We ran transition-state theory on r2SCAN+rVV10 on the etch step (*Ge)2(*GeH)Ge(OH) + H2O(g) + H2O(g) → (*Ge)2Ge(OH)2 + *GeH2 + H2O(g) (H2O breaking the Ge-Ge dimer bond, with a second H2O as the proton's relay) on hydrogen-passivated Ge(100)-2×1 surface with one hydrogen atom on each dimer atom (1.28 nm² cell) (remark: this method missed its lab check on barriers) and found that its base-10 logarithm of the first-order rate constant in s⁻¹ for reaction of the adsorbed reactant at 25 °C is -5.2, its base-10 logarithm of the first-order rate constant in s⁻¹ for reaction of the adsorbed reactant at 250 °C is 2.0 and its base-10 logarithm of the first-order rate constant in s⁻¹ for reaction of the adsorbed reactant at 600 °C is 5.7.
We ran rev-vdW-DF2 on the band of the in-plane vibration of H bonded to three Ru (the lower in wavenumber of 2 such; 26 modes per cell) on Ru(0001), with a full layer of H in fcc hollows (1.0 nm² cell) (remark: not checked against measurements) and found that its IR intensity per cell with the field normal to the surface is 0.1 km/mol.
When a supported Pd_2 cluster on the θ-TaN(0001) surface with a complete NH layer in the next N positions (lowest form found, unreacted with the surface) is calculated with r2SCAN+rVV10 (remark: this method missed its lab check; rests on an intact structure that is metastable against reacting with the surface; the program warned about an electronic state; the slab's magnetism may be an artefact; the flat form may be barely stable, or a saddle; an idealized termination; the flat form isn't level), the E$_b$/n relative to isolated adatoms (positive = attractive) is 0.30 eV, the reaction energy for cluster(N) → cluster(N−1) + isolated adatom, all adsorbed is 0.60 eV and the average energy per atom needed to remove all atoms of the cluster from the surface to vacuum as free atoms is 1.67 eV.
We ran r2SCAN on Rh on Ta's site in Ta3N5 in Cmcm (on the 8f site with 6 N neighbours at a mean 2.09 Å) (remark: this charge state isn't settled) and found that its nearest-neighbour Rh–N distance, charge state -2 is 2.06 Å and its off-center displacement of Rh (charge state -2) is 0.10 Å.
When an O atom (bonded to 1 In and 3 Zn; 2.42 Å from the defect) at interstitial H (charge -1; as H on metal; nearest metals Zn at 1.6 Å, Zn at 1.7 Å, Zn at 2.0 Å, Zn at 2.6 Å and Zn at 3.4 Å) in amorphous In-Zn oxide (In:Zn = 1:3) is calculated with LAK on r2SCAN geometries (remark: such values missed their lab check; a learned potential made the glass; usually not the lowest form at this charge), the C_Q(¹⁷O) is 2.37 MHz.
We ran PBEsol ΔSCF on r2SCAN+rVV10 geometries on a Hf atom (in Cl4Hf; bonded to 4 Cl, and to 2 F of the surface) of reacted HfCl4 (turned into Cl4FHf (with F from the slab, on F and Ga)) on GaN(10-10), with one F on each top Ga and one H on each top N (coverage 1.01 per nm²) (remark: its lab check passed, but had no case like this; its calibration, in a metal, may not carry over; other products may be lower; less sure for a transition metal in a compound) and found that its BE(Hf 4f7/2) relative to E$_{vac}$ of the surface prior to adsorption (single-line experimental calibration) is 22.59 eV.
We ran r2SCAN on an O atom (bonded to 1 Ga and 2 Zn; 3.51 Å from the defect) at interstitial H (charge -1; as a hydroxyl; nearest metals Zn at 2.6 Å, Zn at 2.6 Å, Zn at 2.6 Å, Ga at 2.7 Å and Zn at 2.7 Å) in amorphous In-Ga-Zn oxide (In:Ga:Zn = 1:3:6) (remark: such values missed their lab check; a learned potential made the glass; metals trap two of the electrons, and in HSE06 such forms are almost never as stable as charge +1; includes a lasting rearrangement of the glass) and found that its C_Q(¹⁷O) is -4.94 MHz and its asymmetry parameter η of the electric field gradient tensor is 0.80.
We ran r2SCAN on an O atom (bonded to 3 In and 1 Ga; 3.30 Å from the defect) at an O vacancy (charge +2; the missing O was bonded to 2 In and 1 Ga; nearest metals Ga at 2.1 Å, In at 2.2 Å, In at 2.3 Å, In at 3.1 Å and Zn at 3.4 Å) in amorphous In-Ga-Zn oxide (In:Ga:Zn = 3:1:1) (remark: not checked against measurements; a learned potential made the glass; without the cell's charged background, about 0.2 eV higher per unit of positive charge; with the core hole its sign may differ) and found that its initial-state oxygen 1s core-electron binding energy minus its mean value in the film without defects is 0.28 eV and its O 1s binding energy shift without final-state effects, relative to the same atom in the absence of the defect is 0.04 eV.
We ran LAK on r2SCAN geometries on an O atom (bonded to 4 In; 3.86 Å from the defect) at interstitial H (charge -1; as a hydroxyl; nearest metals Zn at 2.2 Å, In at 2.4 Å, In at 2.5 Å, In at 2.7 Å and In at 3.1 Å) in amorphous In-Zn oxide (In:Zn = 5:1) (remark: such values missed their lab check; a learned potential made the glass; the structure isn't a minimum in HSE06; it may ionize in a larger cell; metals trap two of the electrons, and in HSE06 such forms are almost never as stable as charge +1; includes a lasting rearrangement of the glass; the sign means little, as η is near 1) and found that its C_Q(¹⁷O) is 1.45 MHz.
We ran r2SCAN+rVV10 on GeH4 adsorbed on aminated monoclinic HfO2(001), with 3.8 bridging NH2 and 3.8 bridging OH per nm² (coverage 0.95 per nm², intact) (remark: the surface is metastable, as it has a lower form) and found that its shortest interfacial H-Hf bond, adsorbate H to substrate Hf is 2.64 Å and its largest change in germanium-hydrogen bond length on adsorption is 0.007 Å.
We ran r2SCAN on HSE06 geometries on the point defect Tc$_{Zr}$ in baddeleyite (ZrO$_2$) (charge -1, spin 1, about C1 symmetry, nucleus: O with 2 Zr at 2.04 to 2.13 Å and 1 Tc at 2.10 Å, 2.1 Å from the atom with the most spin) and found that its oxygen-17 quadrupole coupling constant (QCC) is -2.82 MHz and its integrated spin magnetization in the atom's Voronoi volume is 0.037 electrons.
When gaseous TiCl2(OH) (name: dichloro(hydroxo)titanium) is calculated with binary-encounter-Bethe (BEB) theory on Hartree-Fock orbitals with an ωB97M-V threshold (remark: not checked against measurements), the total ionization cross section at an incident electron energy of 10 eV is 0.0540 Å², the total ionization cross section at an incident electron energy of 12 eV is 0.163 Å², the total ionization cross section at an incident electron energy of 15 eV is 1.27 Å², the total ionization cross section at an incident electron energy of 20 eV is 3.94 Å² and the total ionization cross section at an incident electron energy of 30 eV is 7.44 Å².
When a Si atom (bonded to 4 O at 1.58 to 1.68 Å; 0.7 Å into the amorphous SiO2 from the interface) in a stack of rutile SnO$_2$(101) covered with amorphous SiO$_2$ is calculated with HSE06 (remark: one small model of the interface), the silicon partial atomic charge (IAO scheme, ground state) is 1.75 e.
When the reaction SiH2F2* → SiH2F* + F* on Pt(111) is calculated with r2SCAN+rVV10//rev-vdW-DF2 (remark: the same calculation in rev-vdW-DF2 missed its lab check; it probably has a faster way to split; only an estimate, as no saddle converged; a reactant or product has no intact minimum), the transition-state energy relative to the gas-phase reactant is 0.08 eV.
When the point defect Br$_{N}$ in c-BN is calculated with DD-RSH-CAM, the transition level ε(2+/+) measured from the VBM is 5.09 eV, the transition level ε(2+/+) measured down from the CBM is 1.45 eV, the transition level ε(+/0) measured from the VBM is 5.54 eV and the transition level ε(+/0) measured down from the CBM is 1.00 eV.
We ran HSE06 on C_O + H near the interface of amorphous SiO$_2$ on amorphous InGaZnO$_4$ (2.5 Å into the amorphous InGaZnO4 from interface 2) (remark: one site in one model; a metastable level; the glass itself may hold the carrier; the passivant doesn't stay bonded at the defect; includes a wider rearrangement of the stack; an unsure charge correction; its depth differs with its charge; this method missed its lab check) and found that its E(+6/+5) − E$_V$, with E$_V$ of amorphous InGaZnO$_4$ is 2.14 eV.
When the reaction La-O + H2O → La-OH + H-O of one molecule with one La-O bond in La$_2$Hf$_2$O$_7$ (amorphous) (at one 2.5 Å bond picked for a low product, with the attacked La bonded to 7 O, and the leaving O to 2 Hf and 1 La at angles of 105° and 108° to the bond) is calculated with rev-vdW-DF2 on r2SCAN+rVV10 geometries (remark: barely checked against measurements; a learned potential made the glass; other bonds change too; probably about 0.2 eV too low, to judge by coupled cluster on molecules; the search is unsure in glasses with a metal; next to no barrier is left with zero-point energy; the attacked bond doesn't fully break), the barrier to reaction from the molecule's energetically most favourable state beside the bond is 0.11 eV.
We ran r2SCAN on a free-standing 0.76 nm diameter [2-1-10] nanowire of Al3 Pt2 in P-3m1, No. 164 (12 atoms per repeat, as Al7Pt5, 300 K, current along the wire) (remark: not checked against measurements; very sensitive to the Fermi level) and found that its conductance in the ballistic limit (Fermi energy shifted by -0.2 eV) is 3.55 G₀, its conductance in the ballistic limit (Fermi energy shifted by -0.1 eV) is 2.48 G₀, its conductance in the ballistic limit (Fermi energy shifted by +0.1 eV) is 4.30 G₀ and its conductance in the ballistic limit (Fermi energy shifted by +0.2 eV) is 3.73 G₀.
When an O vacancy with added F near the interface of monoclinic HfO2(001) on amorphous SiO2 (0.8 Å into the monoclinic HfO2 from interface 2) is calculated with TASK (remark: one site in one model; the same calculation in HSE06 missed its lab check), the (+1/0) charge transition level above the VBM of monoclinic HfO$_2$ is 4.89 eV.
We ran r2SCAN-D4/SMD//B3LYP-D4 on the oxidation of the Si-Si bond in the silicon cluster model SiH$_2$(SiH$_3$)-SiH$_3$ by H$_2$O$_2$ in aqueous solution (1 further explicit water, etchant at 1 mol/L, multistep oxidation) (remark: this method missed its lab check; the change with temperature is unreliable) and found that its per-bond log10 TST rate (rate in s⁻¹) for 1 M etchant at T = 80 °C is -8.2.
When an O atom (neighbours In at 2.22 Å (which has 5 O), In at 2.22 Å (5 O), In at 2.23 Å (5 O), In at 2.25 Å (6 O); 2.55 Å from the defect) at an O vacancy holding one H (charge +1; as H on metal; the missing O was bonded to 4 In; nearest metals In at 2.0 Å, In at 2.2 Å, In at 2.4 Å, In at 2.6 Å and In at 3.3 Å) in amorphous In-Ga-O with In:Ga = 3:1 is calculated with HSE06 on r2SCAN geometries (remark: such values missed their lab check; a learned potential made the glass), the C_Q(¹⁷O) is -2.15 MHz and the asymmetry parameter η of the electric field gradient tensor is 0.64.
When a Te$_{P}$-O$_{P}$ pair in Ga1 P1 (charge +1, spin 1/2, about C1 symmetry, nucleus: Ga with 4 P at 2.36 Å, 3.87 Å from the atom with the most spin, the lower in isotropic coupling's size of 2 such) is calculated with r2SCAN on HSE06 geometries (remark: this charge is never the stable one), the integrated spin magnetization in the atom's Voronoi volume is 0.021 electrons.
When an H atom (neighbours Ga at 1.62 Å (which has 3 O), Zn at 1.96 Å (4 O); nearest O at 2.50 and 2.75 Å) at an O vacancy holding one H (charge 0; as H on metal; the missing O was bonded to 1 In, 1 Ga and 2 Zn; nearest metals Ga at 2.0 Å, In at 2.1 Å, Zn at 2.1 Å, Ga at 2.9 Å and Zn at 3.3 Å) in amorphous InGaZnO4 (cooled at 3 K/ps) is calculated with HSE06 on r2SCAN geometries (remark: a learned potential made the glass; this form is never the stable one in HSE06), the s-orbital spin population in the atom's PAW sphere is 0.008 electrons.
When a C atom (in C12H29O4Zr; bonded to H, O and 2 C; C-O 1.46 Å, C-C 1.51 Å) of reacted Zr(OiPr)4 (turned into C12H29O4Zr (with H from the slab, on O)) on α-cristobalite SiO2(101) with 4.9 single silanols per nm² (coverage 0.61 per nm²) is calculated with HSE06 ΔSCF on r2SCAN+rVV10 geometries (remark: its lab check passed, but had no case like this; other products may be lower), the BE(C 1s) relative to E$_{vac}$ of the surface prior to adsorption (single-line experimental calibration) is 292.09 eV.